First-principles data

At the DFT (PBEsol) level, La2MgO6Ti (space group P2_1/c, monoclinic) (+0.75% [010]/[100] shear strain) (remark: doubtful) shows a hole effective mass (harmonic mean over directions) of 1.143 mₑ.

According to DFT (PBE), La4O12Zr3 (space group R-3, rhombohedral) (+1.6% equibiaxial strain in (10-10), other strain components zero) has a hole effective mass (harmonic mean over directions) of 1.208 mₑ, an E(ε) − E(0) of 5.933 meV per atom and an average in-plane normal stress (+ tensile, − compressive) of 4.444 GPa.

At the DFT (PBEsol) level, CdHgPBr (space group Pmm2) (at 4 GPa) (remark: doubtful) shows a hole effective mass (harmonic mean over directions) of 0.424 mₑ.

At the DFT (PBEsol) level, Ba3O9SrTa2 (space group P-3m1, trigonal) (remark: doubtful) shows a hole effective mass (harmonic mean over directions) of 1.475 mₑ.